potassium hexafluororuthenate(V) (#149); r²SCAN (remark: doubtful); CBM effective mass: 8.09 m_0
Sr2YAgSe4 (P2/m), at 4 GPa; GW (G₀W₀@HSE06); theoretical direct band gap: 2.477 eV
Sr7CaP4 (#160); rVV10; longitudinal sound velocity vl (polycrystalline): 3.324 km s⁻¹; transverse sound velocity vt of the polycrystalline aggregate: 1.809 km s⁻¹; elastic Debye temperature θD: 174.7 K
ZrMoS2Te2 (P-6m2); HSE06 (remark: doubtful: it includes the strain energy of another functional's geometry); E_form: -0.92 eV atom⁻¹
Mg2Cd3S5 (#166), (10-10)-plane biaxial strain: -1%; PET-OMAD-S+D3(BJ) (machine-learned potential); mean atomic volume: 18.0 Å3/atom
ScRhCuZn (#216); LAK; mean atomic volume: 15.5 Å3/atom
TiSi3C4 (#38); LDA; theoretical direct band gap: 1.614 eV
Fr2RbH3 (#139), (100) in-plane biaxial strain of -3%, no out-of-plane cell relaxation; r²SCAN (remark: without LO-TO splitting); highest optical phonon frequency at Γ: 690 cm⁻¹